{"formula": "Ni2AgAl3", "sg": "P3m1", "xc": "PET-OMat-S (machine-learned potential)", "remark": "without LO-TO splitting", "maximum zone-center phonon frequency (no LO-TO splitting) [cm-1]": 366}
{"formula": "Al₅Cu₄Co", "sg": "C2/m", "xc": "SevenNet-0 (machine-learned potential)", "remark": "without LO-TO splitting", "maximum zone-center phonon frequency (no LO-TO splitting) [cm-1]": 345}
{"formula": "CoCu5Al", "sg": "R3m", "xc": "EAM (force field)", "remark": "without LO-TO splitting", "maximum zone-center phonon frequency (no LO-TO splitting) [cm-1]": 280}
{"formula": "Cu₃Ni₂Ru₂", "sg": "R3m", "xc": "PET-OMat-S (machine-learned potential)", "remark": "without LO-TO splitting", "maximum zone-center phonon frequency (no LO-TO splitting) [cm-1]": 264}
{"formula": "Au₄La", "sg": "I4/mmm", "xc": "DFT (PBEsol)", "remark": "without LO-TO splitting", "maximum zone-center phonon frequency (no LO-TO splitting) [cm-1]": 175}
{"formula": "Sn₄AuPd₂", "sg": "C2/m", "xc": "PET-OMat-S (machine-learned potential)", "remark": "without LO-TO splitting", "maximum zone-center phonon frequency (no LO-TO splitting) [cm-1]": 176}
{"formula": "Pt₂Hf", "sg": "I4/mmm", "xc": "PET-OMAD-S (machine-learned potential)", "remark": "without LO-TO splitting", "maximum zone-center phonon frequency (no LO-TO splitting) [cm-1]": 155}
{"formula": "LaTl5Te4", "sg": "C2/m", "xc": "PET-MAD-S 1.6 (machine-learned potential)", "remark": "without LO-TO splitting", "maximum zone-center phonon frequency (no LO-TO splitting) [cm-1]": 122}
{"formula": "Al₅Fe₆Mn", "sg": "Cmmm", "xc": "DFT (PBEsol)", "remark": "without LO-TO splitting", "maximum zone-center phonon frequency (no LO-TO splitting) [cm-1]": 404}
{"formula": "Y3PdAl5", "sg": "P-62m", "xc": "MACE-MPA-0 (machine-learned potential)", "remark": "without LO-TO splitting", "maximum zone-center phonon frequency (no LO-TO splitting) [cm-1]": 273}
{"formula": "CuNiCo₂", "sg": "P3m1", "xc": "DFT (PBEsol)", "remark": "without LO-TO splitting", "maximum zone-center phonon frequency (no LO-TO splitting) [cm-1]": 320}
{"formula": "Rb2MgZn2Se4", "sg": "C2/m", "xc": "DFT (PBEsol)", "remark": "without LO-TO splitting", "maximum zone-center phonon frequency (no LO-TO splitting) [cm-1]": 272}
{"formula": "Au₂Mg₄Ca", "sg": "P4₂/mnm", "xc": "PET-MAD-S 1.6 (machine-learned potential)", "remark": "without LO-TO splitting", "maximum zone-center phonon frequency (no LO-TO splitting) [cm-1]": 314}
{"formula": "Ta3Ru2Al", "sg": "P4/mmm", "xc": "DFT (PBEsol)", "remark": "without LO-TO splitting", "maximum zone-center phonon frequency (no LO-TO splitting) [cm-1]": 290}
{"formula": "AlZn₃Ca₂", "sg": "P6₃/mmc", "xc": "PET-OMat-S (machine-learned potential)", "remark": "without LO-TO splitting", "maximum zone-center phonon frequency (no LO-TO splitting) [cm-1]": 242}
{"formula": "MoW₄Nb", "sg": "P3m1", "xc": "DFT (PBEsol)", "remark": "without LO-TO splitting", "maximum zone-center phonon frequency (no LO-TO splitting) [cm-1]": 260}